First-principles data

formula  space group  system  functional  remark  result
ordered W0.5Mo0.5SeTe  No. 31  nanosheet, 1-layer slab  r2SCAN+rVV10  doubtful  electron affinity 4.58 eV
LiGe2N3  No. 36  (110)-oriented surface, t_film = 14.3 Å  PET-MAD-S 1.6 (machine-learned potential)  -  surface energy 1.50 J/m²
SnSi5C6  No. 8  boron substituting for silicon (site 3 of 5), sublattice concentration 1/10  PBEsol  -  substitution energy 2.08 eV
D019 Fe3Ge  No. 194  (0001)-oriented surface, t_film = 6.2 Å  PET-OMat-S (machine-learned potential)  -  surface energy 1.60 J/m²
layered LiCoO2  R-3m  (11-20) surface, 4.3 Å film  PBE  -  calculated band gap 0.00 eV
HfZr  P-6m2  Y substituting for Zr, 1 in 18  PET-OMat-S (machine-learned potential)  -  substitution energy 0.37 eV
Ca2ZnN2  No. 139  (100)-oriented surface, t_film = 8.9 Å  LDA  doubtful: it includes the strain energy of another functional's geometry  surface energy 1.53 J/m²
ordered Mg0.5Zn0.5O  -  slab cut parallel to the (110) plane, parent-cubic {100} orientation, with a thickness of about 8 Å  HSE06@PBE  -  calculated smallest direct gap 4.272 eV
InAl2AsSb2  No. 8  -  PET-OMat-S+D3(BJ) (machine-learned potential)  without LO-TO splitting  top optical phonon 343 cm⁻¹
Pb (elemental lead)  -  slab cut parallel to the (0001) plane, roughly 12 Å in thickness, outermost Pb sites occupied by Sn  PBEsol  -  mean distance to the nearest neighbour 3.322 Å; height between the outermost atoms 8.444 Å; distance from a replaced site to the nearest atom of the rest of the film 3.322 Å
TiSiC2  P3m1  N substituting for C (next to 1 Si and 3 Ti), under -1.5% of biaxial strain in the (0001) plane (on the ordered crystal's own axes), 1 in 16  LDA  doubtful: it includes the strain energy of another functional's geometry  substitution energy -3.27 eV
V2HfTa2C5  No. 44  (010)-oriented surface, t_film = 6.6 Å  PBEsol  -  density of states within about 0.2 eV of the Fermi level 0.418 states/eV per atom
CuPt-ordered InP0.5As0.5  -  (11-20)-oriented surface, t_film = 4.2 Å  HSE06  -  calculated smallest direct gap 2.420 eV
ordered Mg0.4Hg0.4Zn0.2Te  No. 8  (010)-oriented surface, t_film = 9.0 Å  r2SCAN  -  electron affinity 3.74 eV
ZrNbN2  No. 187  (11-20)-oriented surface, t_film = 6.1 Å  r2SCAN  -  density of states within about 0.2 eV of the Fermi level 0.486 states/eV per atom
marcasite-type RuAs2  Pnnm  -  LDA  doubtful: it includes the strain energy of another functional's geometry  energy of formation -0.42 eV per atom
Al5Ga3B2As10  R3m  -  GFN1-xTB (tight binding)  doubtful: the cell and its end members may not have kept one structure  energy of mixing from Ga4BAs5 and Al4BAs5 in the R3m structure -15.74 meV/atom
wurtzite CdS  P63mc  (11-20) surface, 12.4 Å film  PBEsol  -  surface energy 0.39 J/m²
VReSe2S2  -  nanosheet  MS2  doubtful: it includes the strain energy of another functional's geometry  energy of formation -0.70 eV per atom
ScIn2AlN4  -  (010) film, about 8 Å thick (on the ordered crystal's own axes), with As for the outermost N  PBE  -  electron affinity 4.41 eV
YAgSb2  No. 129  -  PBEsol  -  density of states within about 0.2 eV of the Fermi level 0.322 states/eV per atom
InGa2Se2S  No. 8  nanosheet, N = 2 layers  r2SCAN+rVV10  doubtful  ionization potential 5.88 eV
RuNiAl2  No. 123  (110)-oriented surface, t_film = 12.6 Å  PBEsol  -  density of states within about 0.2 eV of the Fermi level 0.476 states/eV per atom
filled skutterudite LaOs4P12  Im-3  -  PBE  doubtful  density of states within about 0.4 eV of the Fermi level 0.238 states/eV per atom